compound & system & theory & remark & shortest Al–Al bond length [Å] & maximum Al–Al bond length [Å] & distance from surface Al to the bonded F atom of the adsorbate [Å] \\
\hline
clean (111) surface of aluminum & surface Al atom (bonded to 8 Al, and to F of the adsorbate; 0.3 Å above the adsorbate-free surface's top heavy atom; one of 2 alike) beside the adsorbed product of the step WF6 → WF5* + F*, θ = 0.91 nm⁻² & r²SCAN+rVV10 & the product may have lower forms & 2.79 & 3.01 & 1.68 \\